DFT results

Q: What does optPBE-vdW give for ScLa3O6 in Amm2 (remark: doubtful: it includes the strain energy of another functional's geometry)?
A: The formation energy per atom is -3.69 eV/atom.

Task: estimate the PET-MAD-S 1.6 (machine-learned potential) result for In3AuCa3Si2 in P-62m.
Answer: formation energy per atom -0.59 eV/atom